BeNaScTe3 (space group Cmcm) by HSE06 -> calculated direct band gap 1.66 eV, calculated Eg^SOC 1.25 eV, calculated lowest direct energy gap with spin–orbit effects 1.33 eV
CMgY2 (space group P6_3/mmc) by r2SCAN -> Vzz at the C nucleus 0.54 ×10²¹ V/m², ηQ(C) 0.00